According to WC, Sc5SiSe2S2 in C2/m (remark: doubtful: it includes the strain energy of another functional's geometry) has a formation energy referenced to the I4/m phases of Sc5SiSe4 and Sc5SiS4 of 9.358 meV per atom.